Computed values

* gas-phase reaction Al(N(CH3)2)I2 → AlI2 + N(CH3)2: PBE0-D3(BJ) (remark: not checked against measurements) reaction enthalpy Δ$_r$H at T = 298 K 352.7 kJ/mol, reaction entropy at 298 K and 1 bar 193 J/(mol K)
* bare TiN(100), ordered monolayer of the phosphonic acid C8H19O3P (R-PO(OH)2 → RPO3* + H2, R = octyl), 3.74 molecules per nm², 1 per cell: optB88-vdW on rev-vdW-DF2 geometries (remark: not checked against measurements; noisy by about 0.05 eV) work function of the bare surface 3.20 eV
* SiFN(CH$_3$)$_2$ adsorbed on Si-terminated PtSi(011) (axes b < a < c): rev-vdW-DF2 q$_{Bader}$(ads) 0.46 e, ΔΦ$_{ads}$ at an area of 1.58 nm² per adsorbate -0.62 eV, maximum harmonic vibrational wavenumber of the adsorbate 3035 cm⁻¹
* HfB$_{12}$ (#225): rev-vdW-DF2 (remark: not checked against measurements) formation enthalpy -0.20 eV/atom